Computed values

compound & space group & case & method & remark & result \\
\hline
Pb$_{7}$S$_{5}$Se$_{2}$ & P$\bar{1}$, triclinic & neutral Pb interstitial ($\mathrm{Pb_{i}}$), 28-atom cell & DFT-HSE06 & - & calculated gap between filled and empty levels 0.347 eV \\
Ca$_{2}$Mg$_{2}$CuP$_{3}$ & P6$_{3}$/mmc, hexagonal & neutral Ca-on-Mg antisite ($\mathrm{Ca_{Mg}}$), 48-atom cell & DFT-HSE06 & - & calculated gap between filled and empty levels 1.169 eV \\
SrSnS$_{2}$ & Pmn2$_{1}$, orthorhombic & neutral Sn vacancy ($\mathrm{V_{Sn}}$), 32-atom cell & DFT-PBEsol & - & calculated gap between filled and empty levels 0.000 eV \\
GeSb$_{2}$Se$_{2}$Te$_{2}$ & Cm, monoclinic & substitutional I impurity at the Te site ($\mathrm{I_{Te}}$) (next to 3 Sb), 1 in 12 & DFT (LDA) & - & calculated gap between filled and empty levels 0.000 eV \\
BaOsTeO6 & P312 & - & DFT-HSE06 & - & calculated gap between filled and empty levels 1.449 eV; largest spin moment on one atom 1.581 μB \\
In$_{2}$SbBi & I$\bar{4}$2d, tetragonal & neutral In-on-Bi antisite ($\mathrm{In_{Bi}}$), 32-atom cell & DFT-HSE06 & - & calculated gap between filled and empty levels 0.000 eV \\
In$_{4}$Al$_{2}$NP$_{5}$ & Pm, monoclinic & substitutional Si impurity at the Al site ($\mathrm{Si_{Al}}$) (site 2 of 2), 1 in 4 & r2SCAN+rVV10 & - & calculated gap between filled and empty levels 0.000 eV \\
BaGeAs$_{2}$O$_{8}$ & C2/m, monoclinic & neutral Ge-on-As antisite ($\mathrm{Ge_{As}}$), 36-atom cell & DD-r2SCANH & - & calculated gap between filled and empty levels 4.490 eV; net spin moment of the cell 1 μB; largest spin moment on one atom 0.820 μB \\
ordered CdSe$_{0.4}$Te$_{0.6}$ & Cm, monoclinic & substitutional I impurity at the Se site ($\mathrm{I_{Se}}$), 1 in 6 & DFT-HSE06 & - & calculated gap between filled and empty levels 0.000 eV \\
MgHgZnS$_{3}$ & C2, monoclinic & substitutional Sb impurity at the Hg site ($\mathrm{Sb_{Hg}}$), 1 in 5 & evGW0@r2SCAN & - & calculated gap between filled and empty levels 1.301 eV \\
Ta$_{2}$Ru$_{3}$Si$_{2}$ & R3m, rhombohedral & neutral Si vacancy ($\mathrm{V_{Si}}$) (11-fold site), 28-atom cell & DFT-HSE06 & - & calculated gap between filled and empty levels 0.000 eV \\
chalcopyrite ZnSnAs2 & I-42d & Ta substituting for Sn, 1 in 8 & DFT-HSE06 & - & calculated gap between filled and empty levels 0.339 eV; net spin moment of the cell 1 μB; largest spin moment on one atom 0.595 μB \\
In2Ga2PSb3 & P3m1 & neutral P vacancy, 32-atom cell & DFT (LDA) & - & calculated gap between filled and empty levels 0.000 eV \\
hexagonal tungsten disilicide & - & substitutional Cu impurity at the W site ($\mathrm{Cu_{W}}$), 1 in 9 & DFT-HSE06 & - & calculated gap between filled and empty levels 0.000 eV \\
CdHg3Zn2Te6 & Pm & - & DFT (LDA) & - & calculated gap between filled and empty levels 0.033 eV \\
naquite (iron monosilicide) & - & substitutional Ti impurity at the Fe site ($\mathrm{Ti_{Fe}}$), 1 in 16 & DFT-PBEsol & - & calculated gap between filled and empty levels 0.000 eV \\
CuAl$_{2}$AsSe$_{2}$ & I$\bar{4}$m2, tetragonal & substitutional Bi impurity at the Se site ($\mathrm{Bi_{Se}}$), 1 in 10 & DFT-HSE06 & - & calculated gap between filled and empty levels 0.761 eV; net spin moment of the cell 1 μB; largest spin moment on one atom 0.277 μB \\
TaAs2 & C2/m & - & HISS+SOC & - & calculated gap between filled and empty levels 0.000 eV \\
2H-tungsten ditelluride & - & substitutional Pb impurity at the W site ($\mathrm{Pb_{W}}$), 1 in 8 & optB88-vdW & - & calculated gap between filled and empty levels 0.000 eV \\
manganese tetrachloride & C2/c, monoclinic & neutral Mn vacancy ($\mathrm{V_{Mn}}$), 30-atom cell & DFT-HSE06 & - & calculated gap between filled and empty levels 0.508 eV; net spin moment of the cell 13 μB; largest spin moment on one atom 3.141 μB \\
CsK2CoO2 & I4/mmm & neutral O vacancy, 30-atom cell & PBE0-1/3 & - & calculated gap between filled and empty levels 1.803 eV; net spin moment of the cell 10 μB; largest spin moment on one atom 1.923 μB \\
YMg7C8N16 & C2/m & middle pair & DFT-HSE06 & - & calculated gap between filled and empty levels 2.369 eV \\
ZrSnS$_{3}$Se & Imm2, orthorhombic & substitutional Nb impurity at the Sn site ($\mathrm{Nb_{Sn}}$), 1 in 4 & LAK & - & calculated gap between filled and empty levels 0.000 eV \\
GaAl2BAs4 & R3m & neutral Al vacancy (site 1 of 2), 32-atom cell & DFT-HSE06 & doubtful: the moment doesn't fit the electron count, so bands are partly filled on this k-mesh & calculated gap between filled and empty levels 0.000 eV; net spin moment of the cell 2 μB; largest spin moment on one atom 0.380 μB \\
Mg$_{3}$MnO$_{4}$ & Cmmm, orthorhombic & neutral Mg vacancy ($\mathrm{V_{Mg}}$) (site 2 of 2), 32-atom cell & DFT-HSE06 & - & calculated gap between filled and empty levels 2.139 eV; net spin moment of the cell 0.000 μB; largest spin moment on one atom 4.538 μB \\
Mg$_{5}$NiO$_{6}$ & C2/m, monoclinic & neutral O vacancy ($\mathrm{V_{O}}$) (site 2 of 2), 36-atom cell & DFT-HSE06 & - & calculated gap between filled and empty levels 2.048 eV; net spin moment of the cell 6 μB; largest spin moment on one atom 1.699 μB \\
YScCS & R3m, rhombohedral & substitutional Si impurity at the C site ($\mathrm{Si_{C}}$), 1 in 13 & DFT-HSE06 & - & calculated gap between filled and empty levels 0.174 eV \\
Cd5S2Se2Te & Cm & Sb substituting for Te, 1 in 4 & optB88-vdW & - & calculated gap between filled and empty levels 0.000 eV \\
TiVO$_{4}$ & P2$_{1}$/m, monoclinic & substitutional Br impurity at the O site ($\mathrm{Br_{O}}$) (site 4 of 4), 1 in 16 & HISS & - & calculated gap between filled and empty levels 3.373 eV; net spin moment of the cell 5 μB; largest spin moment on one atom 1.574 μB \\
ordered In$_{0.5}$Ga$_{0.5}$Sb & Pmn2$_{1}$, orthorhombic & - & DFT-r2SCAN & - & calculated gap between filled and empty levels 0.078 eV \\
B-tantalum pentoxide & C2/c, monoclinic & substitutional Ir impurity at the Ta site ($\mathrm{Ir_{Ta}}$), 1 in 8 & HLE16 & - & calculated gap between filled and empty levels 0.299 eV \\
tetragonal lead titanate & - & substitutional Sb impurity at the Pb site ($\mathrm{Sb_{Pb}}$), 1 in 8 & DFT-PBEsol & - & calculated gap between filled and empty levels 0.000 eV \\